DFT (r2SCAN) predicts that a silicon atom occupying a hafnium site in melt-quenched amorphous Hf33.33O66.67 (at.%) (site average at E_F = E_v, reservoirs: elemental Si and hcp Hf metal) (remark: the same calculation in HSE06 failed its lab check; a learned potential made the glass) has a defect formation energy (q = +1) of 3.15 eV, a defect formation energy (q = 0) of 3.45 eV, a defect formation energy (q = -1) of 7.60 eV and a defect formation energy (q = -2) of 11.25 eV.
r²SCAN+rVV10 gives melt-quenched amorphous (HfO2)0.54(SiO2)0.24(TiO2)0.11(ZrO2)0.11 (remark: a learned potential made the glass) a Cahill-Pohl lower limit to the thermal conductivity at 300 K of 0.96 W/m-K, a high-temperature k_min from the Cahill model of 1.1 W/m-K, a longitudinal acoustic (LA) sound velocity v_LA of 5.08 km s⁻¹ and a v_T of 2.64 km s⁻¹.
r²SCAN+rVV10 predicts that amorphous Ga91Mg9 oxide (remark: a learned potential made the glass) has a specific heat capacity in the harmonic approximation at 500 K of 0.608 kJ/(kg K) and a specific heat capacity in the harmonic approximation at 600 K of 0.630 kJ/(kg K).
r²SCAN+rVV10 predicts that amorphous In40Ga26Sn23Zn11 oxide (remark: a learned potential made the glass; this method failed its lab check; its conductivities tend to be low) has a vibrational thermal conductivity at 600 K in the Allen–Feldman model of 0.924 W/m-K.